Calculated properties

| formula | symmetry | case | method | remark | work function [eV] |
|---|---|---|---|---|---|
| Ti6Sn2O | No. 164 | (0001) surface plane, d_slab = 4.7 Å | HSE06 | doubtful | 4.6 |
| Y4HfN5 | I4/m | (110) surface, 5.3 Å film | r2SCAN | - | 2.3 |
| Y6MnSn2 | - | slab model of the (10-10) surface, ~14 Å thick, indexed on the ordered crystal's axes, outermost Sn replaced by Ge | r2SCAN | - | 2.8 |
| BaRhIn2 | No. 63 | (001) surface plane, d_slab = 4.0 Å | PBEsol | - | 3.4 |
| Ti2ZrMoSe8 | C2/m | sheet, 1 layer | HSEsol | doubtful: this k-mesh is coarse for a metal | 5.7 |
| AuNi3Sn3 | No. 8 | (010) surface plane, d_slab = 4.0 Å | HSE06 | - | 4.6 |
| Rh2Sb | Pnma | (100) surface, 11.4 Å film | N12 | - | 4.1 |
| triclinic CuWO4 | P-1 | (100) surface, 9.3 Å film | PBEsol | not the ground state; doubtful | 5.4 |